Calculated properties

At the r2SCAN+rVV10 level, the reaction Ge-Se + HF → Ge-F + H-Se of one molecule with one Ge-Se bond in GeSe₂ glass (in the reactant complex for cleavage of one typical Ge–Se bond (length 2.38 Å, Ge–Se–Ge angle 80°, Ge center bound to 4 Se, departing Se to 2 Ge)) (remark: a learned potential made the glass) shows a Bader charge of the attacked Ge of 0.99 e, a Bader charge of the leaving Se of -0.53 e, a Bader charge of the molecule's F of -0.80 e and a Bader charge of the transferred H of 0.70 e.
According to r2SCAN+rVV10, the reaction Ge-Se + H2 → Ge-H + H-Se of one molecule with one Ge-Se bond in GeSe glass (at one 2.53 Å bond picked for a low transition state, with the attacked Ge bonded to 2 Se and 1 Ge, and the leaving Se to 2 Ge at an angle of 99° to the bond, at the transition state) (remark: a learned potential made the glass; the highest of 2 saddles; a higher saddle may lie on the way) has a Bader charge of the attacked Ge of 0.53 e, a Bader charge of the leaving Se of -0.54 e, a Bader charge of the molecule's attacking H of -0.27 e and a Bader charge of the transferred H of 0.15 e.